Calculated properties

Compound	Space group	System	Method	Remark	ΔE vs. Fm3̄m order [meV per atom]
tetragonal MnNi₂Sb	P4₂/mmc	-	DFT (PBE)	not the ground state; doubtful: it includes the strain energy of another functional's geometry	136.8
tetragonal Ba₂FeTeO₆	P4/mmm	P4/mmm chemical order, 67% hetero-pairs	MACE-MPA-0 (machine-learned potential)	-	55.19
tetragonal ordered Ba₀.₅Ca₀.₅TiO₃	P4/mmm	P4/mmm chemical order, 67% hetero-pairs	r2SCAN meta-GGA	-	-7.950
tetragonal Sr₆SnPbO₂	P4/mmm	P4/mmm chemical order, 33% hetero-pairs	DFT-LDA	doubtful: it includes the strain energy of another functional's geometry	-0.190
tetragonal ordered Ca₃Sn₀.₅Ge₀.₅O	P4/mmm	P4/mmm chemical order, 67% hetero-pairs	PBE+D3	doubtful: it includes the strain energy of another functional's geometry	-1.625
tetragonal Cs₂NaYCl₆ (cesium sodium yttrium chloride)	P4/mmm	P4/mmm chemical order, 67% hetero-pairs	DFT-LDA	-	40.97
tetragonal ordered SrHf₀.₅Ti₀.₅O₃	P4/mmm	P4/mmm chemical order, 33% hetero-pairs	PET-OMat-S (machine-learned potential)	-	10.21
tetragonal ordered SrZr₀.₅Ti₀.₅O₃	P4/mmm	P4/mmm chemical order, 67% hetero-pairs	DFT (PBE)	doubtful: it includes the strain energy of another functional's geometry	14.22
tetragonal Ba₂ScNbO₆	P4/mmm	P4/mmm chemical order, 67% hetero-pairs	CHGNet 0.3.0 (machine-learned potential)	-	16.00
tetragonal Ba₂CuWO₆	P4/mmm	P4/mmm chemical order, 67% hetero-pairs	PET-OMat-S (machine-learned potential)	-	45.70
tetragonal Ni₂CuSn	P4/mmm	P4/mmm chemical order, 67% hetero-pairs	DFT (PBEsol)	doubtful: it includes the strain energy of another functional's geometry	65.67
WMoO6	P4/mmm	P4/mmm order with 33% unlike pairs	DFT (PBE)	-	-0.633
Pb2TiSnO6	P4/mmm	P4/mmm order with 67% unlike pairs	HSE06 hybrid DFT	doubtful: it includes the strain energy of another functional's geometry	8.773
tetragonal MgSr₂TeO₆	P4/mmm	P4/mmm chemical order, 67% hetero-pairs	r2SCAN meta-GGA	-	139.0
tetragonal Cs₂PbSnBr₆	P4/mmm	P4/mmm chemical order, 33% hetero-pairs	DFT (PBEsol)	-	0.574
tetragonal Ca₂TiSiO₆	P4/mmm	P4/mmm chemical order, 67% hetero-pairs	DFT (PBE)	doubtful: it includes the strain energy of another functional's geometry	29.40
tetragonal Sr₂TiSnO₆	P4/mmm	P4/mmm chemical order, 33% hetero-pairs	DFT (PBEsol)	-	11.71
VMn2Al	Pm-3m	-	DFT-LDA	doubtful: it includes the strain energy of another functional's geometry	26.57
tetragonal Cs₂NaSbCl₆	P4/mmm	P4/mmm chemical order, 33% hetero-pairs	BLYP	doubtful: it includes the strain energy of another functional's geometry	65.05
Cs2AgYF6	P4/mmm	P4/mmm order with 67% unlike pairs	DFT-LDA	-	31.35
tetragonal Li₂CaSi	P4/mmm	P4/mmm chemical order, 67% hetero-pairs	MACE-MPA-0 (machine-learned potential)	-	229.8
tetragonal Cs₂AgSbBr₆ (cesium silver antimony bromide)	P4/mmm	P4/mmm chemical order, 67% hetero-pairs	r2SCAN meta-GGA	doubtful: it includes the strain energy of another functional's geometry	24.36
Ba2ZrSnO6	P4/mmm	P4/mmm order with 67% unlike pairs	PET-OMat-S (machine-learned potential)	-	6.326
cubic ScHfCo₂	Pm3̄m	-	LDA (VWN)	doubtful: it includes the strain energy of another functional's geometry	-2.438
Cs2AgSbCl6	P4/mmm	P4/mmm order with 33% unlike pairs	HSE06 hybrid DFT	doubtful: it includes the strain energy of another functional's geometry	56.28
tetragonal ScPb₂SbO₆	P4/mmm	P4/mmm chemical order, 33% hetero-pairs	DFT (PBE)	-	64.72
tetragonal LiSr₂ReO₆	P4/mmm	P4/mmm chemical order, 67% hetero-pairs	r2SCAN+rVV10	-	212.9
tetragonal LiAg₂Al	P4/mmm	P4/mmm chemical order, 67% hetero-pairs	TPSS	doubtful: it includes the strain energy of another functional's geometry	11.12
BaSrTi2O6	P4/mmm	P4/mmm order with 33% unlike pairs	DFT (PBE)	-	-6.746
tetragonal Pd₂LiBi	P4/mmm	P4/mmm chemical order, 33% hetero-pairs	SevenNet-0 (machine-learned potential)	-	56.97
LiAg2Sn	Pm-3m	-	PW91	doubtful: it includes the strain energy of another functional's geometry	54.65
BaSrZr2O6	P4/mmm	P4/mmm order with 33% unlike pairs	WC	doubtful: it includes the strain energy of another functional's geometry	-3.387